Computed values

When a suspended 0.78 nm diameter [100]-oriented nanowire of cobalt aluminide (CoAl) (#221) (12 atoms per unit cell, composition Al6Co6, T = 300 K, transport along the wire axis) is calculated with GGA-PBEsol (remark: not checked against measurements), the ballistic conductance is 7.01 G₀, the ballistic electrical conductance divided by cross-section area is 1.14 ×10¹⁵ S/m², the ballistic conductance per area normalized to the bulk value is 2.34 and the conductivity relative to bulk at the same constant relaxation time is 1.80.